Simulation summary

PBEsol gives O6 Si2 W1 (space group #15) an average DOS within approximately ±0.4 eV of the Fermi level of 0.103 states/eV per atom.
rMS-RPBEl gives a Bi(Te) center (next to 1 V and 2 Zr) in Te8 V1 Zr3 (space group #166) (1 out of 16) an average DOS within approximately ±0.4 eV of the Fermi level of 0.474 states/eV per atom, a spin polarization ratio near the Fermi energy of 26.62 %, a net magnetic moment of the simulation cell (spin only) of 3.438 Bohr magnetons and a largest local magnetic moment (spin contribution) of 1.856 Bohr magnetons.
r2SCAN predicts that a Ga(B) center (8-fold site) in Al1 B4 Mn3 (space group #47) (1 out of 16) (remark: doubtful: the cells may be in different spin or electronic states, so their differences needn't come from the stated change) has an average DOS within approximately ±0.4 eV of the Fermi level of 0.416 states/eV per atom, a spin polarization ratio near the Fermi energy of -36.73 %, a net magnetic moment of the simulation cell (spin only) of 26.87 Bohr magnetons and a largest local magnetic moment (spin contribution) of 2.467 Bohr magnetons.
r2SCAN+rVV10 predicts that a neutral Al(Nb) center in Al1 Cr3 Nb2 (space group #166) (24-atom supercell) has an average DOS within approximately ±0.4 eV of the Fermi level of 0.707 states/eV per atom.
vdW-DF-cx gives an ultrathin sheet of Nb1 S8 Sn3 an average DOS within approximately ±0.4 eV of the Fermi level of 0.215 states/eV per atom.
rSCAN gives a Ru(Ir) center in rutile IrO2 (1 out of 8) an average DOS within approximately ±0.4 eV of the Fermi level of 0.467 states/eV per atom.
rSCAN predicts that Pd3 S2 Te1 (space group #155) has an average DOS within approximately ±0.4 eV of the Fermi level of 0.556 states/eV per atom.
BEEF-vdW predicts that Mo1 Si4 Ti1 W2 (space group #25) has an average DOS within approximately ±0.4 eV of the Fermi level of 0.515 states/eV per atom.
PBEsol predicts that a neutral Mo-on-Zr antisite (12-fold site) in Zr4MoIn3 (space group P4/mmm) (32-atom cell) has an average DOS within approximately ±0.4 eV of the Fermi level of 0.681 states/eV per atom.
HSE06 gives S substituting for Se (site 1 of 2) in MgScSe2 (space group R3m) (1 in 14) an average DOS within approximately ±0.4 eV of the Fermi level of 0.410 states/eV per atom.
PBEsol predicts that La2 Rh1 Zn3 (space group #25) has an average DOS within approximately ±0.4 eV of the Fermi level of 0.727 states/eV per atom.
HSE06+D3(BJ) predicts that a Sn(Te) center in 1T-TiTe2 (space group #164) (1 out of 18) has an average DOS within approximately ±0.4 eV of the Fermi level of 0.358 states/eV per atom.
SOGGA predicts that a neutral H(i) center in Cu3 Ga4 La1 (space group #123) (32-atom supercell) has an average DOS within approximately ±0.4 eV of the Fermi level of 0.420 states/eV per atom.
LDA gives 4Hb-TaS2 an average DOS within approximately ±0.4 eV of the Fermi level of 0.526 states/eV per atom.
r2SCAN gives MgSc2Au4In (space group R-3m) an average DOS within approximately ±0.4 eV of the Fermi level of 0.448 states/eV per atom.
PBEsol gives a neutral Va(Ti) center in Mo1 N4 Ti1 V2 (space group #156) (32-atom supercell) an average DOS within approximately ±0.4 eV of the Fermi level of 0.449 states/eV per atom.
HSE06 gives a Cd(In) center in In1 Ta3 (space group #223) (1 out of 8) an average DOS within approximately ±0.4 eV of the Fermi level of 0.960 states/eV per atom.
HSE06 gives Nb substituting for Zr (site 3 of 3) in HfZr5N5 (space group P-1) (1 in 15) an average DOS within approximately ±0.4 eV of the Fermi level of 0.313 states/eV per atom.
PBEsol predicts that a neutral In-on-Al antisite (site 4 of 4) in In2Al2N3Sb (space group Pm) (32-atom cell) has an average DOS within approximately ±0.4 eV of the Fermi level of 0.147 states/eV per atom.
HSE06 gives a neutral Sn(Pd) center in Ba2 P1 Pd6 Sn1 (space group #166) (30-atom supercell) (remark: doubtful: the average over energy may be far from the value at the Fermi level itself, and can even change the other way) an average DOS within approximately ±0.4 eV of the Fermi level of 0.320 states/eV per atom.
LDA predicts that Cd1 F6 Li1 Rb2 (space group #225) has an average DOS within approximately ±0.4 eV of the Fermi level of 0.523 states/eV per atom.
r2SCAN+SOC predicts that LaAg2Al2 (space group P4/nmm) has an average DOS within approximately ±0.4 eV of the Fermi level of 0.567 states/eV per atom.
rVV10+SOC gives a Na(Ca) center in Al5 Ca1 Rh1 (space group #123) (1 out of 4) (remark: doubtful) an average DOS within approximately ±0.4 eV of the Fermi level of 0.371 states/eV per atom.
r2SCAN+SOC predicts that Cu2 Ga1 In3 (space group #115) has an average DOS within approximately ±0.4 eV of the Fermi level of 0.301 states/eV per atom.
AM05 gives Hf substituting for Ti (5-fold site) in Ti2Ge (space group P4/nmm) (1 in 16) an average DOS within approximately ±0.4 eV of the Fermi level of 0.867 states/eV per atom.
HSE06 predicts that a neutral O(i) center in Al1 Au3 Ca2 Ga4 (space group #115) (30-atom supercell) has an average DOS within approximately ±0.4 eV of the Fermi level of 0.338 states/eV per atom.
rMGGAC predicts that RuN2 (space group Pnnm) has an average DOS within approximately ±0.4 eV of the Fermi level of 0.393 states/eV per atom.
HISS gives a neutral Pd vacancy (site 7 of 7) in Pt3Pd13 (space group Amm2) (32-atom cell) an average DOS within approximately ±0.4 eV of the Fermi level of 1.001 states/eV per atom.
PBEsol gives S substituting for C in Hf2TlC (space group P63/mmc) (12.5% S) an average DOS within approximately ±0.4 eV of the Fermi level of 0.307 states/eV per atom.
N12 predicts that a neutral Va(La) center (next to 6 Te) in La3 S1 Te2 (space group #164) (24-atom supercell) has an average DOS within approximately ±0.4 eV of the Fermi level of 0.969 states/eV per atom.
PBEsol predicts that a neutral Ag(i) center in Ag1 La2 Mg4 Rh1 (space group #38) (32-atom supercell) (remark: doubtful: a label or description may not fit the structure that was computed) has an average DOS within approximately ±0.4 eV of the Fermi level of 0.583 states/eV per atom.
HSE06 predicts that a neutral Ta-on-Nb antisite (site 2 of 4) in HfTaNb6 (space group Amm2) (32-atom cell) has an average DOS within approximately ±0.4 eV of the Fermi level of 1.120 states/eV per atom.